Calculated properties

Compound  Space group  Theory  Calculated E_gap [eV]
SnZnSSe  No. 160  HSE06@PBE  1.39